Computed values

1. MgAgAs-type TiPtGe, element: Ge: PBEsol, harmonic root-mean-square displacement of Ge along one axis at 298 K by PBEsol 0.069 Å
2. Ir2AlGe2 in #164, element: Ge: PBEsol, harmonic root-mean-square displacement of Ge along one axis at 298 K by PBEsol 0.079 Å